First-principles data

GaN, interstitial H atom complexed with Fe substituting for Ga, charge 0, spin 2, about Cs symmetry, nucleus: Ga with 4 N at 1.92 to 1.96 Å, 3.25 Å from the atom with the most spin, mean of 2 alike | DD-PBE0 on HSE06 geometries (remark: the isotropic part lacks core polarization) | isotropic ⁶⁹Ga hyperfine coupling a 17.0 MHz | axial ⁶⁹Ga hyperfine coupling b (A∥ = a + 2b) 1.25 MHz
β-Ga2O3 in C2/m, interstitial O, charge -1, spin 1/2, about Ci symmetry, nucleus: Ga with 4 O at 1.81 to 1.86 Å, 6.06 Å from the atom with the most spin, mean of 2 alike | PBEsol on HSE06 geometries (remark: this charge is never the stable one; the isotropic part lacks core polarization) | isotropic ⁶⁹Ga hyperfine coupling a 10.2 MHz | axial ⁶⁹Ga hyperfine coupling b (A∥ = a + 2b) 0.90 MHz
InGaZnO<sub>4</sub> in P2/m, no. 10, Zn antisite on the In site, Ga and Zn ordered in rows, charge +1, spin 1, on the In site with 6 O at a mean 2.19 Å, about Cs symmetry, nucleus: Ga with 5 O at 1.87 to 2.16 Å, 3.92 Å from the atom with the most spin | DD-PBE0 on HSE06 geometries (remark: the isotropic part lacks core polarization) | isotropic ⁶⁹Ga hyperfine coupling a -10.7 MHz | axial ⁶⁹Ga hyperfine coupling b (A∥ = a + 2b) -0.21 MHz